B3NP2 (100) (Imm2, orthorhombic), film thickness 9.0 Å | MACE-MPA-0 (machine-learned potential) | γ_surf 1.1 J/m2
Cd5S4Se (R3m), (11-20) surface, 8.3 Å film | PET-OMAD-S+D3(BJ) (machine-learned potential) | γ_surf 0.6 J/m2
CoNi2Al3 (P-3m1), (10-10) surface, 7.0 Å film | r²SCAN+rVV10 (remark: doubtful: it includes the strain energy of another functional's geometry) | γ_surf 2.4 J/m2
Ti2CN (10-10) (R-3m, rhombohedral), film thickness 3.5 Å | PBEsol (remark: doubtful: it includes the strain energy of another functional's geometry) | γ_surf 3.0 J/m2
ordered Hf0.5Ti0.5O2 (100) (I-4m2, tetragonal), film thickness 7.8 Å | LDA (remark: doubtful: it includes the strain energy of another functional's geometry) | γ_surf 0.9 J/m2
SrSnP (strontium tin phosphide) (P4/nmm, tetragonal), (100) facet, film thickness 6.5 Å | r2SCAN (remark: doubtful: it includes the strain energy of another functional's geometry) | γ_surf 0.7 J/m2
LaAl2Ge2 (lanthanum aluminum germanide) (P-3m1, trigonal), (11-20) facet, film thickness 6.5 Å | PBE | γ_surf 0.8 J/m2
ordered In0.5Ga0.5N (11-20) (P3m1, trigonal), film thickness 5.0 Å | PET-OMat-S (machine-learned potential) | γ_surf 1.3 J/m2
IrCo2 intermetallic (Immm, orthorhombic), (100) facet, film thickness 3.9 Å | PBEsol (remark: doubtful) | γ_surf 3.3 J/m2
NaHfGa8 intermetallic (C2/m, monoclinic), (010) facet, film thickness 4.5 Å | PBE (remark: doubtful: it includes the strain energy of another functional's geometry) | γ_surf 0.5 J/m2
VW3 (Cmmm), (010) surface, 8.9 Å film | PET-MAD-S 1.6 (machine-learned potential) | γ_surf 3.4 J/m2
gamma-TiCu (001) (P4/nmm, tetragonal), film thickness 17.8 Å | PBEsol (remark: doubtful: it includes the strain energy of another functional's geometry) | γ_surf 2.7 J/m2
fluorite-type CoSi2 (Fm-3m), (111) surface, 18.6 Å film | PBE | γ_surf 1.4 J/m2
CoNiSi2 (cobalt nickel silicide) (P2_1, monoclinic), (001) facet, film thickness 13.3 Å | r2SCAN (remark: doubtful: it includes the strain energy of another functional's geometry) | γ_surf 1.4 J/m2
Ga3Al2AsSb4 (Cm), (010) surface, 6.4 Å film | SevenNet-0 (machine-learned potential) | γ_surf 0.4 J/m2
CaCdF4 (calcium cadmium fluoride) (P4/mmm, tetragonal), (101) facet, film thickness 6.4 Å | PBE | γ_surf 0.3 J/m2
In3AsSb2 (I-4m2), (100) surface, 6.8 Å film | LAK (remark: doubtful: it includes the strain energy of another functional's geometry) | γ_surf 0.5 J/m2
beta-yttrium disilicate (110), film thickness 10.7 Å | PBEsol | γ_surf 1.0 J/m2
C54 titanium digermanide (001) (Fddd, orthorhombic), film thickness 13.1 Å | PBEsol | γ_surf 1.8 J/m2
MnPdNiAl intermetallic (P4mm, tetragonal), (110) facet, film thickness 4.2 Å | PBE | γ_surf 1.4 J/m2
pyrite-type palladium diselenide (100), film thickness 6.2 Å | PBE | γ_surf 0.2 J/m2
WMo2Si6 (tungsten molybdenum silicide) (C222, orthorhombic), (001) facet, film thickness 13.2 Å | PBEsol | γ_surf 2.2 J/m2
TeSe (C2), (100) surface, 11.1 Å film | MS2 (remark: doubtful: it includes the strain energy of another functional's geometry) | γ_surf 0.5 J/m2
PdNi4 intermetallic (R-3m, rhombohedral), (10-11) facet, film thickness 6.6 Å | MEAM (force field) | γ_surf 1.8 J/m2
Fe5Ni2 (C2/m), (100) surface, 4.1 Å film | EAM (force field) | γ_surf 1.7 J/m2
L10 CoNi (P4/mmm), (110) surface, 6.9 Å film | PBEsol | γ_surf 2.8 J/m2
Sc3Al2N5 (C2/m), (100) surface, 8.8 Å film | MACE-MPA-0 (machine-learned potential) | γ_surf 2.4 J/m2
ScHfSi (P63/mmc), (11-20) surface, 9.3 Å film | PET-OMAD-S (machine-learned potential) | γ_surf 1.4 J/m2
Na3PS4 (I-43m), (001) surface, 10.4 Å film | PET-OMat-S+D3(BJ) (machine-learned potential) | γ_surf 0.5 J/m2
anatase TiO2 (I41/amd), (110) surface, 6.7 Å film | PET-OMat-S (machine-learned potential) | γ_surf 1.2 J/m2; vs measured: TiO2 (anatase, I41/amd): mean surface energy = 0.74 J/m² (anhydrous surface)
ordered AlP0.5Sb0.5 (010) (Cm, monoclinic), film thickness 8.3 Å | LDA (remark: doubtful: it includes the strain energy of another functional's geometry) | γ_surf 0.8 J/m2
Ru2P (diruthenium phosphide) (Pnma, orthorhombic), (010) facet, film thickness 7.7 Å | PET-OMAD-S (machine-learned potential) | γ_surf 2.4 J/m2